| crystal | symmetry | case | method | remark | result |
|---|---|---|---|---|---|
| Pb3CuHf5 | P6_3/mcm | Ta_Hf center (8-fold site), 5% Ta doping | HISS | - | electronic DOS in a window of about ±0.4 eV centered on the Fermi energy 0.573 states/eV per atom |
| PtRaBr6 | R-3m | - | mBEEF | - | computed bandgap 1.56 eV |
| Ir4Ca3Si4 | I-42m | Ag_Ir center, 1-in-12 replacement | optB88-vdW | doubtful: it includes the strain energy of another functional's geometry | substitutional energy 1.78 eV |
| Pb2MgS2Se | P3m1 | Sb_Se center, 1-in-4 replacement | HSE06 | - | computed largest E_g near the Fermi energy 0.766 eV; computed electronic gap between occupied and empty levels 0.000 eV |
| RuYSb2 | P4/nmm | (101) surface plane, film thickness 11.8 Å | HSE06 | - | E_vac − E_F 4.43 eV |
| Rh3W | P6_3/mmc | Pd_Rh center, 1-in-18 replacement | MACE-MPA-0 (machine-learned potential) | - | substitutional energy 0.52 eV |
| ThCr2Si2-type Co2SmSi2 | - | (101) surface plane, film thickness 3.6 Å | SOGGA | - | electronic DOS in a window of about ±0.2 eV centered on the Fermi energy 2.478 states/eV per atom; degree of spin polarisation around E_F 68.39 %; largest on-site spin moment 5.441 Bohr magnetons |
| CuIr2Ta | I4/mmm | (100) surface plane, film thickness 4.0 Å | r²SCAN | - | electronic DOS in a window of about ±0.2 eV centered on the Fermi energy 0.803 states/eV per atom |
| corundum-type Ti2O3 | R-3c | Sb substituting for Ti, 1 in 16 | LDA | doubtful: it includes the strain energy of another functional's geometry | substitutional energy 7.08 eV |
| Fe2Si | P4/mmm | Co_Fe center (next to 12 Fe and 2 Si), 1-in-16 replacement | PBEsol | - | lattice parameter a 2.760 Å; c 8.205 Å; ⟨d_NN⟩ (dopant site, 14-fold coordination) 2.557 Å; per-atom volume change ΔV/V_0 -0.157 % |
| Nb3C2 | P4/mbm | - | r2SCAN-L | - | electronic DOS in a window of about ±0.4 eV centered on the Fermi energy 0.459 states/eV per atom |
| CsRb3Cd2Sn2Te8 | P222 | - | r²SCAN | - | CBM effective mass 0.38 mₑ |